Simulation summary

1. ordered In0.75Al0.25P0.5Sb0.5 in Pmm2, no. 25: PET-OMAD-S (machine-learned potential) formation enthalpy -0.13 eV/atom
2. FeCrCN in P-6m2, no. 187, (3,3) superlattice: DFT (PBE) formation enthalpy 0.07 eV/atom
3. WTe2, two-dimensional crystal: PET-OMat-S (machine-learned potential) (remark: doubtful: it includes the strain energy of another functional's geometry) formation enthalpy -0.08 eV/atom
4. CdGeN2 in P3m1: PET-MAD-S 1.6 (machine-learned potential) formation enthalpy 0.20 eV/atom